First-principles data

PBEsol gives Zn2InAl2 (space group I4/mmm) a computed electronic band gap of 0.00 eV.
HSE06 predicts that a neutral arsenic-site vacancy in Ca6NiAs2 (space group P-62m) (27 atoms/cell) has an electronic density of states near the Fermi level (within about 0.4 eV) of 0.382 states/eV per atom.
DD-RSH-CAM predicts that a neutral Rb-on-Ca antisite in Rb2CaMgSb2 (space group P-4m2) (24-atom cell) (remark: doubtful: the k-mesh, or the interpolation on it, may be too coarse) has a computed width of the largest electronic gap close to EF of 1.115 eV.
r²SCAN gives an arsenic-for-germanium substitution (6-fold site) in Ni3Ge2 (space group P2/c) (substituted fraction x = 1/12) an energy of substitution of 0.24 eV.
TASK predicts that the (001) facet of GaAlP2 (space group P2/m) (19.4 Å slab) has an electron affinity (EA) of 3.59 eV.
r²SCAN predicts that the (100) facet of La2ReO5 (space group I4/m) (8.9 Å slab) has an E_vac − E_VBM of 2.95 eV.
r²SCAN gives a bromine-for-selenium substitution in Cu2HgSnSeTe3 (space group Cm) (substituted fraction x = 1/4) a lattice parameter a of 8.744 Å, a b-axis length of 8.724 Å, a c-axis lattice parameter of 7.570 Å, a mean dopant-site bond length (CN = 4) of 2.843 Å and a relative variation of the volume per atom of 1.620 %.
HSEsol+SOC predicts that Zr3Ta2C5 (space group C2/m) has an electronic density of states near the Fermi level (within about 0.4 eV) of 0.211 states/eV per atom.
vdW-DF-C09 gives a film, in (10-10) orientation, of YAgSn (thickness: approx. 8 Å) an electronic density of states near the Fermi level (within about 0.2 eV) of 0.595 states/eV per atom.
HSE06 predicts that MgY2Se3 (space group I4/mmm) (remark: doubtful: it includes the strain energy of another functional's geometry) has a formation enthalpy of -1.76 eV per atom.
PBEsol gives the (100) facet of Cr3Al4 (space group I4/mmm) (6.0 Å slab) (remark: doubtful: the cells may be in different spin or electronic states, so their differences needn't come from the stated change) a work function of 4.07 eV.
HSE06 gives a tantalum-for-tungsten substitution (site 1 of 2) in W2VSnS8 (space group Cm) (substituted fraction x = 1/4) an electronic density of states near the Fermi level (within about 0.4 eV) of 0.190 states/eV per atom, a near-EF spin polarization of -34.93 %, a net spin magnetization integrated over the cell of 3.231 μ_B and a maximum local spin moment of 1.539 μ_B.